Calculated properties

Task: estimate the DFT (r2SCAN) result for Mn<sub>2</sub>Pd<sub>9</sub>Br (space group P-4m2, #115) (remark: the magnetic order is undecided).
Answer: magnetic moment per atom 0.0 Bohr magnetons per atom

Task: estimate the DFT (r2SCAN) result for K<sub>4</sub>CdAs<sub>2</sub> (space group R-3m, #166).
Answer: magnetic moment per atom 0.0 Bohr magnetons per atom